First-principles data

We ran LDA + Kubo-Greenwood on PBEsol geometries on Ru randomly substituted for Cu in cubic Cu (Fm$\bar{3}$m, #225) (12.0 per 100 lattice sites, atoms at rest, averaged over directions) and found that its electrical resistivity in the T → 0 limit is 109 uOhm cm and its residual resistivity per unit defect concentration is 9.1 μΩ cm per % of sites.
When randomly placed Ta atoms on W sites in W (Im-3m) (12.0 per 100 lattice sites, atoms at rest, averaged over directions) is calculated with LDA + Kubo-Greenwood on PBEsol geometries (remark: the extrapolation to zero broadening is over 20% unsure; spin-orbit coupling, which is left out, would probably raise it), the electrical resistivity in the T → 0 limit is 4.1 uOhm cm and the residual resistivity per unit defect concentration is 0.34 μΩ cm per % of sites.
We ran r2SCAN + Kubo-Greenwood on PBEsol geometries on randomly placed Mg atoms on Al sites in CuAl2 (I4/mcm) (2.9 per 100 lattice sites, or 4% of the Al sites, atoms at rest, averaged over directions) and found that its electrical resistivity in the T → 0 limit is 7.0 uOhm cm and its residual resistivity per unit defect concentration is 2.4 μΩ cm per % of sites.
We ran LDA + Kubo-Greenwood on PBEsol geometries on Nb randomly substituted for Ir in cubic Ir (Fm$\bar{3}$m, #225) (12.0 per 100 lattice sites, atoms at rest, averaged over directions) (remark: spin-orbit coupling, which is left out, would probably raise it) and found that its electrical resistivity in the T → 0 limit is 33.2 uOhm cm and its residual resistivity per unit defect concentration is 2.8 μΩ cm per % of sites.
When Sb randomly substituted for Si in orthorhombic NiSi (Pnma, #62) (12.0 per 100 lattice sites, or 24% of the Si sites, atoms at rest, averaged over directions) is calculated with r2SCAN + Kubo-Greenwood on PBEsol geometries (remark: a cell changed shape, which a film might not allow), the electrical resistivity in the T → 0 limit is 53.1 uOhm cm and the residual resistivity per unit defect concentration is 4.4 μΩ cm per % of sites.
We ran PBEsol + Kubo-Greenwood on Mo randomly substituted for Ti in cubic TiN (Fm$\bar{3}$m, #225) (12.0 per 100 lattice sites, or 24% of the Ti sites, atoms at rest, averaged over directions) and found that its electrical resistivity in the T → 0 limit is 104 uOhm cm and its residual resistivity per unit defect concentration is 8.7 μΩ cm per % of sites.
When randomly placed Re atoms on Al sites in Al3Sc (Pm-3m) (12.0 per 100 lattice sites, or 16% of the Al sites, atoms at rest, averaged over directions) is calculated with PBEsol + Kubo-Greenwood, the electrical resistivity in the T → 0 limit is 157 uOhm cm and the residual resistivity per unit defect concentration is 13 μΩ cm per % of sites.
When S randomly substituted for Rh in cubic Rh (Fm$\bar{3}$m, #225) (2.9 per 100 lattice sites, atoms at rest, averaged over directions) is calculated with LDA + Kubo-Greenwood on PBEsol geometries (remark: not fully relaxed), the electrical resistivity in the T → 0 limit is 12.3 uOhm cm and the residual resistivity per unit defect concentration is 4.3 μΩ cm per % of sites.
When Nb randomly substituted for Al in cubic Al (Fm$\bar{3}$m, #225) (12.0 per 100 lattice sites, atoms at rest, averaged over directions) is calculated with r2SCAN + Kubo-Greenwood on PBEsol geometries, the electrical resistivity in the T → 0 limit is 82.3 uOhm cm and the residual resistivity per unit defect concentration is 6.8 μΩ cm per % of sites.